| Compound | Functional | Remark | Result |
|---|---|---|---|
| trigonal SiO2(01-11)/CuAlTe2(110) interface | r2SCAN+rVV10 with HSE06 band edges | - | valence offset (film less substrate) -3.47 eV; conduction offset (film less substrate) 2.29 eV |
| Si3Ge(210) [diamond structure (310)]/CaMg2As2(10-11) interface | r2SCAN+rVV10 | - | work of separation 0.94 J/m²; shortest distance across 2.46 Å; interface dipole 1.54 eV |
| ZrRu(110)/K(110) interface | r2SCAN+rVV10 | - | work of separation 1.07 J/m²; shortest distance across 3.20 Å; contact potential 1.87 eV |
| RhSi(110)/Si(110) interface | r2SCAN+rVV10 | this method failed a lab check: work of separation | work of separation 2.50 J/m² |
| I4/mmm Pa(110) on Fd-3m ZrMo2(111) | r2SCAN+rVV10 | - | work of separation 5.01 J/m²; shortest distance across 3.01 Å; contact potential -0.94 eV |
| LaSn3(100)/PtCoO2(0001) interface | r2SCAN+rVV10 | - | work of separation 4.58 J/m²; shortest distance across 2.56 Å; contact potential -1.86 eV |
| Ta2GaC(0001)/As2Te3(100) interface | r2SCAN+rVV10 | this method failed a lab check: work of separation | work of separation 3.10 J/m² |
| largely disordered CaMg on amorphous HfO2 with 4.5 O/nm² between them | r2SCAN meta-GGA | a learned potential made the glass; this method failed its lab check | effective work function 3.327 eV |